Computed values

Calculations on Nb2CBi2 (P-3m1) with DFT-r2SCAN (remark: with spin-orbit coupling) yield an energy above competing phases of 54 meV/atom.